Calculated properties

| formula | symmetry | theory | formation energy per atom [eV per atom] |
|---|---|---|---|
| Ni-Au-Ag-In compound NiAu2AgIn | P3m1 | r2SCAN+rVV10 | 0.02 |